DFT results

amorphous InGaZnO4 (cooled at 3 K/ps), O atom (bonded to 4 In; to 4 In and 1 Zn without the defect; 2.56 Å from the defect) at an O vacancy holding two H (charge +2; as one H on metal and a hydroxyl; the missing O was bonded to 2 In and 1 Ga; nearest metals Ga at 1.9 Å, In at 2.0 Å, In at 2.3 Å, Ga at 3.3 Å and Zn at 3.6 Å); HSE06 on r2SCAN geometries (remark: such values missed their lab check; a learned potential made the glass; the sign means little, as η is near 1); ¹⁷O quadrupole coupling C_Q (eQV_zz/h): 3.40 MHz